D023 HfAl3 [I4/mmm, No. 139], biaxially strained by +1% in the (110) plane / PBE / electronic density of states near the Fermi level (within about 0.2 eV) 0.282 states/eV per atom / energy relative to the unstrained structure 2.695 meV atom⁻¹ / mean biaxial stress (tension positive) 2.455 GPa